DFT results

compound & space group & system & functional & result \\
\hline
Ag5Pd3Al & Imm2 & (010) plane strained biaxially by +2.4%, remaining dimensions unchanged & DFT (PBEsol) & density of states N(E) averaged over approximately EF ± 0.2 eV 0.313 states/eV per atom; strain energy 16.02 meV atom⁻¹; average in-plane normal stress (+ tensile, − compressive) 6.732 GPa \\
TiNb5Ge3 & R3 & - & vdW-DF2 & density of states N(E) averaged over approximately EF ± 0.2 eV 0.548 states/eV per atom \\
Hf2Ti2Al3 & P6/mmm & - & WC & density of states N(E) averaged over approximately EF ± 0.2 eV 0.513 states/eV per atom \\
Pd2Pt6Ga & Imm2 & - & DFT (r2SCAN) & density of states N(E) averaged over approximately EF ± 0.2 eV 0.964 states/eV per atom \\
Sn3Bi & I-42d & - & hybrid DFT (HSE06) & density of states N(E) averaged over approximately EF ± 0.2 eV 0.465 states/eV per atom \\
C15 ZrCo2 & Fd-3m & - & r²SCAN+SOC & density of states N(E) averaged over approximately EF ± 0.2 eV 1.220 states/eV per atom \\
IrPtNiSi3 & Pmm2 & keeping the CoPtNiSi3 lattice & DFT (PBEsol) & density of states N(E) averaged over approximately EF ± 0.2 eV 0.462 states/eV per atom \\
Fe6BP2 & P-62m & spins ferromagnetic & DFT (r2SCAN) & density of states N(E) averaged over approximately EF ± 0.2 eV 0.553 states/eV per atom; spin polarization near the Fermi level -49.87 %; largest local spin magnetic moment μ_spin 2.398 Bohr magnetons \\